{"formula": "Rb2SiS3", "sg": "C2/m", "case": "temperature: 60", "xc": "r²SCAN", "lattice thermal conductivity along c at 60 K by the Boltzmann equation in r2SCAN [W/(m K)]": 2.54}